1. CdS4SbSc [I-4, no. 82]: PBEsol hole effective mass mh* harmonically averaged over directions 0.925 m_e
2. AlGaInP3 [P3m1, no. 156], +2.25% biaxial strain parallel to (11-20), zero out-of-plane strain: PBEsol hole effective mass mh* harmonically averaged over directions 0.240 m_e, energy difference ΔE with respect to the unstrained lattice 12.23 meV/atom, average in-plane stress (tensile positive) 3.870 GPa
3. NaNbN2 [R-3m], +3% biaxial strain in the (0001) plane: r2SCAN (remark: doubtful) hole effective mass mh* harmonically averaged over directions 0.332 m_e
4. Ge2Si [Imma, no. 74]: r2SCAN hole effective mass mh* harmonically averaged over directions 0.127 m_e
5. FeLa2LiO6 [R-3, no. 148], +2.4% biaxial strain parallel to (0001), zero out-of-plane strain: PBEsol hole effective mass mh* harmonically averaged over directions 1.167 m_e, maximum atom-resolved spin moment 2.311 μ_B, energy difference ΔE with respect to the unstrained lattice 9.860 meV/atom, average in-plane stress (tensile positive) 6.110 GPa
6. 4H-SZn, +3% biaxial strain parallel to (0001), zero out-of-plane strain: PBE hole effective mass mh* harmonically averaged over directions 0.387 m_e, energy difference ΔE with respect to the unstrained lattice 16.89 meV/atom, average in-plane stress (tensile positive) 4.403 GPa; vs lab value: unstrained SZn (phase not stated): hole mass 0.57 m_e (average weighted mass)
7. GeHfO6Zn2 [R3, no. 146]: PBEsol (remark: doubtful) hole effective mass mh* harmonically averaged over directions 3.378 m_e
8. NbO4Sc [P-4m2, no. 115], P = 2 GPa: PBE hole effective mass mh* harmonically averaged over directions 1.366 m_e